Calculated properties

AlIr [No. 221], random distribution of Ti on the Al sublattice, defect-to-lattice-site ratio 11.8:100, corresponding to 24% of the aluminum positions
functional: DFT-PBEsol
remark: a cell changed shape, which a film might not allow
typical Ti–Ti nearest-neighbor distance: 3.01 Å
typical shortest Ti–Al distance for each Ti atom: 2.91 Å
typical shortest Ti–Ir distance for each Ti atom: 2.61 Å
typical Al–Al nearest-neighbor distance: 2.91 Å
typical shortest Al–Ir distance for each Al atom: 2.60 Å
typical Ir–Ir nearest-neighbor distance: 2.91 Å